DFT results

compound, space group, method, formation energy [eV/atom]
BaLaZn2In2, "P-3m1, trigonal", r2SCAN+SOC, -0.54